Computed values

crystal  space group  case  method  remark  surface energy [J/m2]
rhombohedral Sr4Te3  R-3m, #166  (10-11)-oriented surface, 11.9-Å-thick slab  N12-SX  doubtful: it includes the strain energy of another functional's geometry  0.75
FeRh2Co  I-4m2  (100) surface, 3.6 Å film  MACE-MPA-0 (machine-learned potential)  -  2.08
orthorhombic SrSn2Te3  Immm, #71  (010)-oriented surface, 9.6-Å-thick slab  BLYP  doubtful: it includes the strain energy of another functional's geometry  0.12
cubic NbW2Mo  F-43m, #216  (110)-oriented surface, 11.2-Å-thick slab  r2SCAN+SOC  -  3.16
hexagonal Hf3ZrIn3  P63/m, #176  (0001)-oriented surface, 12.5-Å-thick slab  hybrid DFT (HSE06)  doubtful: it includes the strain energy of another functional's geometry  1.34
NiAlS2  I-42d  (110) surface, 5.5 Å film  mBEEF  doubtful: it includes the strain energy of another functional's geometry  0.25
orthorhombic BaMgO2  Pnma, #62  (010)-oriented surface, 8.7-Å-thick slab  BEEF-vdW  doubtful: it includes the strain energy of another functional's geometry  1.19
tetragonal ordered SrMg0.5Zn0.5  P4/mmm, #123  (110)-oriented surface, 8.2-Å-thick slab  rev-vdW-DF2  doubtful: it includes the strain energy of another functional's geometry  0.60
trigonal Ba2Sr7  P-3m1, #164  (10-10)-oriented surface, 11.6-Å-thick slab  DFT (r2SCAN)  -  0.42
monoclinic WIr3Co2  C2/m, #12  (110)-oriented surface, 5.1-Å-thick slab  DFT (r2SCAN)  -  2.91
tetragonal Nb3Al2  P4/mbm, #127  (100)-oriented surface, 7.0-Å-thick slab  DFT (PBEsol)  -  2.61
orthorhombic CaZnSn  Pnma, #62  (001)-oriented surface, 11.9-Å-thick slab  DFT (PBEsol)  -  0.95
orthorhombic Pd3Bi  Pmma, #51  (100)-oriented surface, 11.7-Å-thick slab  DFT (r2SCAN)  -  0.95
tetragonal Ru4PdSi5  P4/mmm, #123  (110)-oriented surface, 6.2-Å-thick slab  HISS  doubtful: it includes the strain energy of another functional's geometry  1.69
MAX-phase Ti2GaN  -  (10-10)-oriented surface, 5.2-Å-thick slab  DFT (PBEsol)  -  2.47
tetragonal TaW4  I4/m, #87  (100)-oriented surface, 14.2-Å-thick slab  r2SCAN+SOC  doubtful: it includes the strain energy of another functional's geometry  3.88
trigonal Fe5Si  P-3m1, #164  (11-20)-oriented surface, 7.9-Å-thick slab  hybrid DFT (HSE06)  doubtful: it includes the strain energy of another functional's geometry  1.89
trigonal MgPbSnSe3  P3m1, #156  (11-20)-oriented surface, 6.2-Å-thick slab  DFT (PBEsol)  -  0.54
hexagonal Ti6Bi2P  P-62m, #189  (10-10)-oriented surface, 6.3-Å-thick slab  MACE-MPA-0 (machine-learned potential)  -  1.10
tetragonal CaGa3Al  I4mm, #107  (100)-oriented surface, 6.5-Å-thick slab  hybrid DFT (HSE06)  doubtful: it includes the strain energy of another functional's geometry  0.76
monoclinic Ba2Y2O5  C2/m, #12  (010)-oriented surface, 4.3-Å-thick slab  MACE-MPA-0+D3(BJ) (machine-learned potential)  -  0.62
HfTaVC2  R3m  (11-20) surface, 9.3 Å film  hybrid DFT (HSE06)  doubtful: it includes the strain energy of another functional's geometry  3.20
Au4Cu2Zn3  C2/m  (001) surface, 11.8 Å film  DFT (PBEsol)  -  1.02
tetragonal MnFe7  I4/mmm, #139  (100)-oriented surface, 5.9-Å-thick slab  DFT (PBEsol)  doubtful  2.90
monoclinic Hf3BSe3  P21/m, #11  (010)-oriented surface, 8.9-Å-thick slab  BEEF-vdW  doubtful: it includes the strain energy of another functional's geometry  1.37
tetragonal Ta5Mo4  I4/mmm, #139  (100)-oriented surface, 14.5-Å-thick slab  EAM (force field)  -  2.39
tetragonal MgSnBi2  I-42d, #122  (110)-oriented surface, 14.2-Å-thick slab  DFT (r2SCAN)  -  0.40
tetragonal ScNbSi  P4/nmm, #129  (100)-oriented surface, 9.6-Å-thick slab  optB86b-vdW  doubtful: it includes the strain energy of another functional's geometry  2.20
monoclinic Ta2V2C3  C2/m, #12  (001)-oriented surface, 14.9-Å-thick slab  r2SCAN+SOC  doubtful: it includes the strain energy of another functional's geometry  2.41
CsRb4F5  C2/m  (010) surface, 4.0 Å film  hybrid DFT (HSE06)  -  0.25
La2ReO5  I4/m  (101) surface, 9.9 Å film  vdW-DF2  doubtful: it includes the strain energy of another functional's geometry  1.20
Nb4Ru  C2/m  (100) surface, 12.9 Å film  WC  doubtful: it includes the strain energy of another functional's geometry  3.16